Simulation summary

Crystal & Symmetry & System & Method & Remark & Result \\
\hline
Sc4NS3 & Cmmm & - & r²SCAN & - & ΔH$_f$ -2.10 eV atom⁻¹ \\
Al$_3$Rh$_2$Mn & P4/mmm & +1% biaxial strain in the (110) plane & DFT-LDA & - & mean density of states in a window of roughly ±0.2 eV centred on E$_F$ 0.360 states/eV per atom; spin polarisation of the electronic states near the Fermi level -7.81 %; largest single-site spin moment (m$_{max}$) 2.163 Bohr magnetons \\
D022 Ni$_3$Mo & - & - & PBEsol+SOC & - & theoretical band gap 0.00 eV \\
TlSbTeO6 & P312 & +2% biaxial strain in the (0001) plane & r²SCAN & - & V/N 17.0 Å3/atom \\
Hg$_2$CdS$_3$ & I$\bar{4}$m2 & - & PET-OMAD-S (machine-learned potential) & - & bulk modulus K 59 GPa \\
PCl$_3$ & P6$_3$ & - & PET-MAD-S 1.6+D3(BJ) (machine-learned potential) & without LO-TO splitting & top zone-centre optical mode 509 cm⁻¹ \\
Sn$_3$Hf$_2$S$_{10}$ & P$\bar{3}$m1 & +5.4% shear strain between [11-20] and [0001] & MACE-MPA-0+D3(BJ) (machine-learned potential) & without LO-TO splitting & top zone-centre optical mode 352 cm⁻¹ \\
ScYCa$_4$Se$_6$ & C2/m & - & MACE-MPA-0 (machine-learned potential) & - & polycrystalline shear modulus in the Voigt-Reuss-Hill approximation 37.19 GPa; Young's modulus E in the Hill approximation 91.37 GPa; ω$_{max}$(Γ) of the simulation cell 200.8 cm⁻¹; enthalpy of mixing ΔH$_{mix}$ from the Immm end members Ca$_2$ScSe$_3$ and Ca$_2$YSe$_3$ 0.956 meV/atom; Poisson's ratio (Hill) 0.229; polycrystalline longitudinal elastic wave velocity v$_l$ 4.966 km/s \\